| Compound | Space group | Functional | Cell volume per atom [Å³/atom] |
|---|---|---|---|
| Sr3Ga2As4 | C2/c | r²SCAN+rVV10 | 26.7 |